First-principles data

Task: estimate the rev-vdW-DF2 result for CH2CHCH adsorbed on Al/Rh-terminated RhAl(110) precovered with 3.0 I per nm² (1.01 nm² cell).
Answer: shortest C–Al bond length between adsorbate and surface 2.00 Å, shortest C–Rh bond length between adsorbate and surface 2.19 Å, intramolecular C–H bond length of the adsorbed species 1.10 Å and maximum C-C bond length within the adsorbate 1.47 Å